Computed values

r2SCAN molecular dynamics gives one impact of a neutral 50 eV Ar atom on β-Si3N4(0001) with 6.0 F per nm² and 6.0 NH per nm² (normal incidence aimed 0.15 Å from H and 0.52 Å from N, these being 0.7 Å above and 0.2 Å below the top respectively, slab at 0 K) (remark: one trajectory, not a mean) a final kinetic energy E_k of the atoms left behind after a 349 fs simulation of 6.23 eV, a ΔPE at the last time step (349 fs) of 11.37 eV and a heat carried away to the surrounding material via damping during the entire 349 fs simulation of 23.12 eV.
r2SCAN on HSE06 geometries gives an Al vacancy neighboring C replacing Al (VAl–CAl) in alpha-aluminium oxide (charge +3, spin 5/2, about C1 symmetry, nucleus: C with 3 O at 1.28 to 1.29 Å, part of the defect, 6.87 Å from the atom with the most spin) a Voronoi spin population of the atom of -0.001 electrons.
B3LYP-D4/C-PCM gives the first intermediate in the aqueous cleavage of the Si-P bond of SiH2(OH)-PH2 (a cluster model of phosphorus-doped silicon) by F⁻ with NH4⁺ (3 further explicit waters, etchant at 1 mol/L, its parts already together, associative path; at this point: adduct) a silicon–phosphorus separation along the bond to the leaving group of 2.292 Å, a new Si–F bond length of 1.840 Å and an angle subtended at the central atom by the added group and the leaving group of 87 °.
DFT-r2SCAN predicts that an extra N atom in amorphous Ta75Si25 (mean over cells, without zero-point energy) (remark: not checked against measurements; for H in metallic glasses such barriers are mostly above the measured ones; a learned potential made the glass) has an E_a for permeation from N2(g) per atom of -0.48 eV.
HSE06 on r2SCAN geometries gives a primary knock-on hafnium atom in hafnium dioxide (HfO2) (baddeleyite structure, monoclinic, a < b < c, β = 99°, O coordination 7, 192 atoms at 0 K, recoil vector about 3° from [010], angle to nearest bond 38°, passing the O atom 1.6 Å ahead at a distance of 1.3 Å, individual MD run with 42.8 eV given to the struck atom) (remark: not checked against measurements) a stored energy of the relaxed damage of 12.86 eV.
DFT-HSE06 predicts that H in an interstitial position neighboring Al replacing Zr (H_i–Al_Zr) in ordered Hf0.5Zr0.5O2 [Pc] (polar orthorhombic phase, Hf and Zr in alternate (001) planes, charge -1, spin 1/2, about C1 symmetry, nucleus: Hf with 7 O at 2.05 to 2.27 Å, 3.28 Å from the atom with the most spin) (remark: this charge is never the stable one) has a Voronoi spin population of the atom of 0.102 electrons, an integrated p spin density inside the atomic PAW sphere of 0.002 electrons and an integrated d spin density inside the atomic PAW sphere of 0.080 electrons.
HSE06 on r2SCAN geometries predicts that Ir interstitial in a-HfAl2O5 (charge state q = +3, electron chemical potential at midgap, average over the cells' most stable sites) (remark: not checked against measurements; a learned potential made the glass; the glass settled further in some cells) has an E_sol (ref. free Ir atom) of -2.44 eV.
DD-PBE0 on HSE06 geometries predicts that Re replacing Ga (ReGa) in beta-gallia [C2/m] (Q = +2, S = 1, Ga site, CN 6, avg. d(Ga–O) = 2.00 Å, ~C1) has a sum of Ga atomic spin populations of 0.06 electrons, a sum of O atomic spin populations of 0.43 electrons and a sum of Re atomic spin populations of 1.51 electrons.